Crystal, Space group, Theory, Wavelength (dip in reflectance) [nm], Reflectance (dip in reflectance) [%]
tetragonal Co2 Fe1 W1, P4/mmm, r²SCAN, 440, 61
Ca3ZnAl4, Pmmn, r²SCAN, 440, 52